Computed values

1. monoclinic Fe<sub>2</sub>Co<sub>3</sub>Ni (C2/m): PBEsol mean distance d<sub>avg</sub> of the 12 nearest atoms from the Co site 2.474 Å
2. monoclinic Fe<sub>2</sub>Pt<sub>3</sub>Co (C2/m): r2SCAN mean distance d<sub>avg</sub> of the 12 nearest atoms from the Co site 2.676 Å